DFT results

A sheet of B4N3P [R-3m, no. 166] (5 layers) was studied in HSE06@PBE (remark: doubtful), where its ionization potential equals 6.52 eV.

Within DFT (LDA), a sheet of trigonal antimony triiodide (3 layers) is found to have a cleaving energy of 0.15 J/m².

KLiNb2O6 [C2, no. 5] was studied in DFT-r2SCAN, where its calculated bandgap energy equals 4.06 eV.

Within DFT-r2SCAN, BiSi15 [P-1, no. 2] (close pair) is found to have an E(pair) − E(isolated defects) of 0.042 eV.

The (11-20) surface of KNaI2 [R-3m] (7.1 Å film) was studied in DFT-r2SCAN (remark: doubtful: it includes the strain energy of another functional's geometry), where its surface energy equals 0.21 J/m².

the (100) GeSc2Se2Te2 surface [Imm2, no. 44] (8.4 Å film) was studied in optB88-vdW, where its calculated direct band gap equals 0.641 eV.

A neutral N-site vacancy in 2H-aluminum nitride (36-atom cell) was studied in DFT-PBE, where its calculated largest eigenvalue gap in the neighborhood of the Fermi level equals 2.701 eV and its calculated energy of the lowest unoccupied state relative to the highest occupied state equals 0.000 eV. Measurements on undoped AlN (wurtzite, P63mc) find a band gap of 6.2 eV (300 K, direct).

Within HSE06@PBE, the (010) surface of Pb2STe [C2/m] (4.4 Å film) is found to have an ionization potential of 5.14 eV.

A neutral Ti-site vacancy in Ti2CGe MAX phase (32-atom cell, from the pure elements) was studied in DFT-r2SCAN (remark: doubtful), where its energy of formation equals 4.62 eV.

ZrSi2 [C2/c] was studied in DFT-PBE, where its unit-cell parameter a equals 3.704 Å, its lattice parameter b equals 14.79 Å and its unit-cell edge length c equals 3.679 Å.

the (110) zinc-blende gallium antimonide surface [F-43m, no. 216] (17.3 Å film) was studied in DFT (LDA), where its ionization potential equals 4.58 eV. As measured, it has an ionisation energy of 4.76 eV (single crystal, (110) face, photoelectric threshold).

the (10-10) CuZn surface [R-3m, no. 166] (6.0 Å film) was studied in rev-vdW-DF2 (remark: doubtful: it includes the strain energy of another functional's geometry), where its surface energy equals 1.22 J/m².

the (001) Co3Al4 surface [C2/m, no. 12] (9.0 Å film) was studied in DFT-PBE, where its density of states within about 0.2 eV of the Fermi energy equals 1.047 states/eV per atom.

Within DFT-PBE, a P-for-C substitution in HfTiC [R3m, no. 160] (under +0.5% of biaxial strain in the (0001) plane, 8.33% P) is found to have a density of states within about 0.4 eV of the Fermi energy of 0.612 states/eV per atom.

Within DFT-r2SCAN, a neutral Ti vacancy (site 2 of 2) in HfNbTi2O8 [Cmm2] (24-atom cell, from the pure elements) (remark: doubtful: it includes the strain energy of another functional's geometry) is found to have an energy of formation of 10.13 eV.

A neutral Na-site vacancy (next to 3 Cl and 1 P) in K4Na4AsPCl2 [Pm, no. 6] (24-atom cell) was studied in SCAN, where its total spin moment ms of the cell equals 0.998 μ_B and its maximum local spin moment equals 0.113 μ_B.